Simulation summary

crystal, symmetry, functional, result
Nb6WRh, #139, r²SCAN, elastic modulus c11 302 GPa; elastic modulus c12 179 GPa; elastic modulus c13 144 GPa; elastic modulus c33 320 GPa; elastic modulus c44 70.6 GPa; elastic modulus c66 85.4 GPa
CoSeCl, #156, r2SCAN + SOC, spin splitting ΔEVB 61 meV; energy separation of the spin-split conduction bands 6 meV
V2Rh3In, #123, r²SCAN, mean imaginary part of the interband dielectric function from 800 to 2500 nm 54
LaMg3Zn3, P63/m, r²SCAN, average atomic basin volume of lanthanum from Bader analysis 23.5 Å3; average atomic basin volume of magnesium from Bader analysis 11.9 Å3; average atomic basin volume of zinc from Bader analysis 30.5 Å3